## Li2Ge2S5 (space group Cmc21), temperature: 300
Boltzmann equation in PET-MAD, on a structure that the potential relaxed and DFT didn't results
wave-like tunneling fraction of κL at 300 K from the Boltzmann transport equation with a machine learning potential: 4 %
relative weight of the four-phonon channel in the scattering of phonons that carry heat, from MLIP-based Boltzmann transport at 300 K: 9 %
phonon mean free path at 50% cumulative lattice thermal conductivity at 300 K (BTE, machine-learning potential): 50.4 nm

## delafossite YCuO2 (space group R-3m, #166), temperature: 300, grain: 20
Boltzmann equation in PET-MAD, on a structure that the potential relaxed and DFT didn't results
wave-like tunneling fraction of κL at 300 K from the Boltzmann transport equation with a machine learning potential: 0.0 %
relative weight of the four-phonon channel in the scattering of phonons that carry heat, from MLIP-based Boltzmann transport at 300 K: 14 %
phonon mean free path at 50% cumulative lattice thermal conductivity at 300 K (BTE, machine-learning potential): 160.2 nm
average lattice thermal conductivity at 300 K for a grain size of 20 nm (BTE, machine-learning potential): 5.12 W m⁻¹ K⁻¹

## NaTaS2 (space group P63/mmc), temperature: 300
Boltzmann equation in PET-MAD, on a structure that the potential relaxed and DFT didn't results
wave-like tunneling fraction of κL at 300 K from the Boltzmann transport equation with a machine learning potential: 1 %
relative weight of the four-phonon channel in the scattering of phonons that carry heat, from MLIP-based Boltzmann transport at 300 K: 14 %
phonon mean free path at 50% cumulative lattice thermal conductivity at 300 K (BTE, machine-learning potential): 62.6 nm

## Li2BeSiO4 (space group Pmn21), temperature: 300
Boltzmann equation in PET-MAD, on a structure that the potential relaxed and DFT didn't results
wave-like tunneling fraction of κL at 300 K from the Boltzmann transport equation with a machine learning potential: 1 %
relative weight of the four-phonon channel in the scattering of phonons that carry heat, from MLIP-based Boltzmann transport at 300 K: 3 %
phonon mean free path at 50% cumulative lattice thermal conductivity at 300 K (BTE, machine-learning potential): 64.9 nm

## LiP2 (space group P2_1/c, #14), temperature: 300
Boltzmann equation in PET-MAD, on a structure that the potential relaxed and DFT didn't results
wave-like tunneling fraction of κL at 300 K from the Boltzmann transport equation with a machine learning potential: 1 %
relative weight of the four-phonon channel in the scattering of phonons that carry heat, from MLIP-based Boltzmann transport at 300 K: 6 %
phonon mean free path at 50% cumulative lattice thermal conductivity at 300 K (BTE, machine-learning potential): 61.3 nm

## Ba2TiSnO6 (space group Fm-3m, #225), temperature: 300
Boltzmann equation in PET-MAD, on a structure that the potential relaxed and DFT didn't results
wave-like tunneling fraction of κL at 300 K from the Boltzmann transport equation with a machine learning potential: 6 %
relative weight of the four-phonon channel in the scattering of phonons that carry heat, from MLIP-based Boltzmann transport at 300 K: 6 %
phonon mean free path at 50% cumulative lattice thermal conductivity at 300 K (BTE, machine-learning potential): 24.5 nm

## BeAuScS3 (space group P-3m1, #164), temperature: 300
Boltzmann equation in PET-MAD, on a structure that the potential relaxed and DFT didn't results
wave-like tunneling fraction of κL at 300 K from the Boltzmann transport equation with a machine learning potential: 1 %
relative weight of the four-phonon channel in the scattering of phonons that carry heat, from MLIP-based Boltzmann transport at 300 K: 8 %
phonon mean free path at 50% cumulative lattice thermal conductivity at 300 K (BTE, machine-learning potential): 32.5 nm

## CuGaGeS4 (space group I-4, #82), temperature: 300
Boltzmann equation in PET-MAD, on a structure that the potential relaxed and DFT didn't results
wave-like tunneling fraction of κL at 300 K from the Boltzmann transport equation with a machine learning potential: 1 %
relative weight of the four-phonon channel in the scattering of phonons that carry heat, from MLIP-based Boltzmann transport at 300 K: 17 %
phonon mean free path at 50% cumulative lattice thermal conductivity at 300 K (BTE, machine-learning potential): 135.6 nm

## In6MoO12 (space group R-3, #148), temperature: 300
Boltzmann equation in PET-MAD, on a structure that the potential relaxed and DFT didn't results
wave-like tunneling fraction of κL at 300 K from the Boltzmann transport equation with a machine learning potential: 40 %
relative weight of the four-phonon channel in the scattering of phonons that carry heat, from MLIP-based Boltzmann transport at 300 K: 6 %
phonon mean free path at 50% cumulative lattice thermal conductivity at 300 K (BTE, machine-learning potential): 7.5 nm

## AgIn2S3Cl (space group Imm2, #44), temperature: 300
Boltzmann equation in PET-MAD, on a structure that the potential relaxed and DFT didn't results
wave-like tunneling fraction of κL at 300 K from the Boltzmann transport equation with a machine learning potential: 35 %
relative weight of the four-phonon channel in the scattering of phonons that carry heat, from MLIP-based Boltzmann transport at 300 K: 19 %
phonon mean free path at 50% cumulative lattice thermal conductivity at 300 K (BTE, machine-learning potential): 8.1 nm

## δ-ZnCl2, temperature: 300
Boltzmann equation in PET-MAD, on a structure that the potential relaxed and DFT didn't results
wave-like tunneling fraction of κL at 300 K from the Boltzmann transport equation with a machine learning potential: 20 %
relative weight of the four-phonon channel in the scattering of phonons that carry heat, from MLIP-based Boltzmann transport at 300 K: 24 %
phonon mean free path at 50% cumulative lattice thermal conductivity at 300 K (BTE, machine-learning potential): 7.7 nm

## CdSc2Se4 (space group Fd-3m, #227), temperature: 300, grain: 50
Boltzmann equation in PET-MAD, on a structure that the potential relaxed and DFT didn't results
wave-like tunneling fraction of κL at 300 K from the Boltzmann transport equation with a machine learning potential: 5 %
relative weight of the four-phonon channel in the scattering of phonons that carry heat, from MLIP-based Boltzmann transport at 300 K: 8 %
phonon mean free path at 50% cumulative lattice thermal conductivity at 300 K (BTE, machine-learning potential): 74.1 nm
average lattice thermal conductivity at 300 K for a grain size of 50 nm (BTE, machine-learning potential): 2.26 W m⁻¹ K⁻¹

## Li3AlP2 (space group Ibam, #72), temperature: 300
Boltzmann equation in PET-MAD, on a structure that the potential relaxed and DFT didn't results
wave-like tunneling fraction of κL at 300 K from the Boltzmann transport equation with a machine learning potential: 4 %
relative weight of the four-phonon channel in the scattering of phonons that carry heat, from MLIP-based Boltzmann transport at 300 K: 6 %
phonon mean free path at 50% cumulative lattice thermal conductivity at 300 K (BTE, machine-learning potential): 30.3 nm

## NaSrLaI6 (space group P-31c, #163), temperature: 300
Boltzmann equation in PET-MAD, on a structure that the potential relaxed and DFT didn't results
wave-like tunneling fraction of κL at 300 K from the Boltzmann transport equation with a machine learning potential: 37 %
relative weight of the four-phonon channel in the scattering of phonons that carry heat, from MLIP-based Boltzmann transport at 300 K: 21 %
phonon mean free path at 50% cumulative lattice thermal conductivity at 300 K (BTE, machine-learning potential): 10.6 nm

## M'-type LuTaO4, temperature: 300
Boltzmann equation in PET-MAD, on a structure that the potential relaxed and DFT didn't results
wave-like tunneling fraction of κL at 300 K from the Boltzmann transport equation with a machine learning potential: 6 %
relative weight of the four-phonon channel in the scattering of phonons that carry heat, from MLIP-based Boltzmann transport at 300 K: 4 %
phonon mean free path at 50% cumulative lattice thermal conductivity at 300 K (BTE, machine-learning potential): 18.7 nm

## Y2Ti2O5S2 (space group I4/mmm, #139), temperature: 300
Boltzmann equation in PET-MAD, on a structure that the potential relaxed and DFT didn't results
wave-like tunneling fraction of κL at 300 K from the Boltzmann transport equation with a machine learning potential: 7 %
relative weight of the four-phonon channel in the scattering of phonons that carry heat, from MLIP-based Boltzmann transport at 300 K: 6 %
phonon mean free path at 50% cumulative lattice thermal conductivity at 300 K (BTE, machine-learning potential): 19.1 nm

## SrAl2As2 (space group P63/mmc), temperature: 300, grain: 50
Boltzmann equation in PET-MAD, on a structure that the potential relaxed and DFT didn't results
wave-like tunneling fraction of κL at 300 K from the Boltzmann transport equation with a machine learning potential: 1 %
relative weight of the four-phonon channel in the scattering of phonons that carry heat, from MLIP-based Boltzmann transport at 300 K: 8 %
phonon mean free path at 50% cumulative lattice thermal conductivity at 300 K (BTE, machine-learning potential): 46.3 nm
300 K lattice thermal conductivity (LTC) along a from the Peierls–Boltzmann equation using a machine-learned potential: 12.78 W m⁻¹ K⁻¹
κL along b at 300 K (BTE, MLIP): 12.78 W m⁻¹ K⁻¹
c-axis lattice thermal conductivity at 300 K from the Boltzmann transport equation with a machine-learned potential: 7.87 W m⁻¹ K⁻¹

## NaTeO2F (space group Pnma, #62), temperature: 300
Boltzmann equation in PET-MAD, on a structure that the potential relaxed and DFT didn't results
wave-like tunneling fraction of κL at 300 K from the Boltzmann transport equation with a machine learning potential: 28 %
relative weight of the four-phonon channel in the scattering of phonons that carry heat, from MLIP-based Boltzmann transport at 300 K: 16 %
phonon mean free path at 50% cumulative lattice thermal conductivity at 300 K (BTE, machine-learning potential): 3.2 nm

## SrZnSbF (space group P4/nmm, #129), temperature: 300
Boltzmann equation in PET-MAD, on a structure that the potential relaxed and DFT didn't results
wave-like tunneling fraction of κL at 300 K from the Boltzmann transport equation with a machine learning potential: 5 %
relative weight of the four-phonon channel in the scattering of phonons that carry heat, from MLIP-based Boltzmann transport at 300 K: 9 %
phonon mean free path at 50% cumulative lattice thermal conductivity at 300 K (BTE, machine-learning potential): 15.7 nm

## TaRuAs (space group F-43m, #216), temperature: 300
Boltzmann equation in PET-OMat, on a structure that the potential relaxed and DFT didn't results
wave-like tunneling fraction of κL at 300 K from the Boltzmann transport equation with a machine learning potential: 1 %
relative weight of the four-phonon channel in the scattering of phonons that carry heat, from MLIP-based Boltzmann transport at 300 K: 4 %
phonon mean free path at 50% cumulative lattice thermal conductivity at 300 K (BTE, machine-learning potential): 45.0 nm

## PbBeF4 (space group I4_1/a, #88), temperature: 300
Boltzmann equation in PET-MAD, on a structure that the potential relaxed and DFT didn't results
wave-like tunneling fraction of κL at 300 K from the Boltzmann transport equation with a machine learning potential: 32 %
relative weight of the four-phonon channel in the scattering of phonons that carry heat, from MLIP-based Boltzmann transport at 300 K: 15 %
phonon mean free path at 50% cumulative lattice thermal conductivity at 300 K (BTE, machine-learning potential): 2.6 nm

## NbOI2 (space group Pmn2_1, #31), temperature: 300
Boltzmann equation in PET-MAD, on a structure that the potential relaxed and DFT didn't results
wave-like tunneling fraction of κL at 300 K from the Boltzmann transport equation with a machine learning potential: 1 %
relative weight of the four-phonon channel in the scattering of phonons that carry heat, from MLIP-based Boltzmann transport at 300 K: 10 %
phonon mean free path at 50% cumulative lattice thermal conductivity at 300 K (BTE, machine-learning potential): 48.9 nm

## Li2Th3As2O4 (space group I4/mmm, #139), temperature: 300
Boltzmann equation in PET-MAD, on a structure that the potential relaxed and DFT didn't results
wave-like tunneling fraction of κL at 300 K from the Boltzmann transport equation with a machine learning potential: 4 %
relative weight of the four-phonon channel in the scattering of phonons that carry heat, from MLIP-based Boltzmann transport at 300 K: 6 %
phonon mean free path at 50% cumulative lattice thermal conductivity at 300 K (BTE, machine-learning potential): 18.7 nm

## Tl2Cu2TiS4 (space group P4_2/mcm, #132), temperature: 300
Boltzmann equation in PET-MAD, on a structure that the potential relaxed and DFT didn't results
wave-like tunneling fraction of κL at 300 K from the Boltzmann transport equation with a machine learning potential: 21 %
relative weight of the four-phonon channel in the scattering of phonons that carry heat, from MLIP-based Boltzmann transport at 300 K: 28 %
phonon mean free path at 50% cumulative lattice thermal conductivity at 300 K (BTE, machine-learning potential): 2.9 nm

## PtHfSe4 (space group P-3m1, #164), temperature: 300
Boltzmann equation in PET-MAD, on a structure that the potential relaxed and DFT didn't results
wave-like tunneling fraction of κL at 300 K from the Boltzmann transport equation with a machine learning potential: 0.0 %
relative weight of the four-phonon channel in the scattering of phonons that carry heat, from MLIP-based Boltzmann transport at 300 K: 5 %
phonon mean free path at 50% cumulative lattice thermal conductivity at 300 K (BTE, machine-learning potential): 80.3 nm

## SrGa4As4 (space group P-3m1), temperature: 300, grain: 50
Boltzmann equation in PET-MAD, on a structure that the potential relaxed and DFT didn't results
wave-like tunneling fraction of κL at 300 K from the Boltzmann transport equation with a machine learning potential: 1 %
relative weight of the four-phonon channel in the scattering of phonons that carry heat, from MLIP-based Boltzmann transport at 300 K: 7 %
phonon mean free path at 50% cumulative lattice thermal conductivity at 300 K (BTE, machine-learning potential): 46.8 nm
300 K lattice thermal conductivity (LTC) along a from the Peierls–Boltzmann equation using a machine-learned potential: 11.63 W m⁻¹ K⁻¹
κL along b at 300 K (BTE, MLIP): 11.63 W m⁻¹ K⁻¹
c-axis lattice thermal conductivity at 300 K from the Boltzmann transport equation with a machine-learned potential: 8.44 W m⁻¹ K⁻¹

## AlNbO4 (space group I4_1md, #109), temperature: 300
Boltzmann equation in PET-MAD, on a structure that the potential relaxed and DFT didn't results
wave-like tunneling fraction of κL at 300 K from the Boltzmann transport equation with a machine learning potential: 14 %
relative weight of the four-phonon channel in the scattering of phonons that carry heat, from MLIP-based Boltzmann transport at 300 K: 10 %
phonon mean free path at 50% cumulative lattice thermal conductivity at 300 K (BTE, machine-learning potential): 10.0 nm

## KNaZn2Cl6 (space group C2/c), temperature: 300
Boltzmann equation in PET-MAD, on a structure that the potential relaxed and DFT didn't results
wave-like tunneling fraction of κL at 300 K from the Boltzmann transport equation with a machine learning potential: 37 %
relative weight of the four-phonon channel in the scattering of phonons that carry heat, from MLIP-based Boltzmann transport at 300 K: 16 %
phonon mean free path at 50% cumulative lattice thermal conductivity at 300 K (BTE, machine-learning potential): 8.0 nm

## Ba2UO5 (space group C2/c, #15), temperature: 300
Boltzmann equation in PET-OMat, on a structure that the potential relaxed and DFT didn't results
wave-like tunneling fraction of κL at 300 K from the Boltzmann transport equation with a machine learning potential: 10 %
relative weight of the four-phonon channel in the scattering of phonons that carry heat, from MLIP-based Boltzmann transport at 300 K: 6 %
phonon mean free path at 50% cumulative lattice thermal conductivity at 300 K (BTE, machine-learning potential): 21.5 nm

## chalcopyrite CuGaTe2 (space group I-42d, #122), temperature: 300
Boltzmann equation in PET-MAD, on a structure that the potential relaxed and DFT didn't results
wave-like tunneling fraction of κL at 300 K from the Boltzmann transport equation with a machine learning potential: 1 %
relative weight of the four-phonon channel in the scattering of phonons that carry heat, from MLIP-based Boltzmann transport at 300 K: 15 %
phonon mean free path at 50% cumulative lattice thermal conductivity at 300 K (BTE, machine-learning potential): 187.0 nm

## BaSiS3 (space group Pnma, #62), temperature: 300
Boltzmann equation in PET-MAD, on a structure that the potential relaxed and DFT didn't results
wave-like tunneling fraction of κL at 300 K from the Boltzmann transport equation with a machine learning potential: 11 %
relative weight of the four-phonon channel in the scattering of phonons that carry heat, from MLIP-based Boltzmann transport at 300 K: 12 %
phonon mean free path at 50% cumulative lattice thermal conductivity at 300 K (BTE, machine-learning potential): 10.5 nm

## Sm3Ga5ZrO14 (space group P3, #143), temperature: 300
Boltzmann equation in PET-OMat, on a structure that the potential relaxed and DFT didn't results
wave-like tunneling fraction of κL at 300 K from the Boltzmann transport equation with a machine learning potential: 47 %
relative weight of the four-phonon channel in the scattering of phonons that carry heat, from MLIP-based Boltzmann transport at 300 K: 6 %
phonon mean free path at 50% cumulative lattice thermal conductivity at 300 K (BTE, machine-learning potential): 3.1 nm
300 K lattice thermal conductivity (LTC) along a from the Peierls–Boltzmann equation using a machine-learned potential: 1.00 W m⁻¹ K⁻¹
κL along b at 300 K (BTE, MLIP): 1.00 W m⁻¹ K⁻¹
c-axis lattice thermal conductivity at 300 K from the Boltzmann transport equation with a machine-learned potential: 1.39 W m⁻¹ K⁻¹